Calculated properties

| Formula | Symmetry | Theory | Remark | Result |
|---|---|---|---|---|
| BaCrPdAs₂ (barium chromium palladium arsenide) | I-4m2 | r2SCAN meta-GGA | - | resistivity times mean free path along worst axis 491 ×10⁻¹⁶ Ω m² |
| Ca4PdCu | C2/c | r2SCAN meta-GGA | - | states at the Fermi level per eV per atom of its element (Ca 3d) 0.44; states at the Fermi level per eV per atom of its element (Pd 4d) 0.099; states at the Fermi level per eV per atom of its element (Cu 3d) 0.039 |
| Na2ZrPoO6 | R-3 | r2SCAN meta-GGA | - | electron density of states mass 1.1 m_e; effective density of conduction states at 300 K 3e+19 per cm³; distance to the next conduction band 4.16 eV; hole mass 3.6 m_e; hole density of states mass 6.7 m_e; effective density of valence states at 300 K 4.4e+20 per cm³ |
| C₂LiO₆Pr | C2/c | r2SCAN meta-GGA | 4f levels left out | energy above hull 0.0 meV/atom; density 4.02 g/cm³ |
| Zr3Co2CuAl3 | P-62m | r2SCAN meta-GGA | - | states at the Fermi level 0.23 per eV per atom |
| CCe₅Ge₃ | Pm | r2SCAN meta-GGA | - | nearest neighbours (Ce–C) 2.48 Å; nearest neighbours (Ce–Ce) 2.85 Å; nearest neighbours (Ce–Ge) 3.00 Å |
| La2RhIr3As4 | P-4m2 | r2SCAN meta-GGA | - | nearest neighbours (Ir–As) 2.46 Å; nearest neighbours (Rh–As) 2.55 Å; nearest neighbours (La–As) 3.25 Å |
| Pt₃In₂Sb (platinum indium antimonide) | Cmcm | r2SCAN meta-GGA | - | states at the Fermi level 0.37 per eV per atom |
| ErRh4B4 | P42/nmc | r2SCAN meta-GGA | - | nearest neighbours (B–B) 1.80 Å; nearest neighbours (Rh–B) 2.19 Å; nearest neighbours (Er–Rh) 2.93 Å |
| SrYNiTe₃ (strontium yttrium nickel telluride) | C2/m | r2SCAN+rVV10 | - | largest spin moment within a sphere 0.81 μB |
| BaSr₃Cu intermetallic | Pm-3m | r2SCAN meta-GGA | - | states at the Fermi level 0.81 per eV per atom |
| NbCo2Rh | P4/mmm | r2SCAN meta-GGA | - | nearest neighbours (Co–Co) 2.62 Å; nearest neighbours (Nb–Rh) 2.62 Å |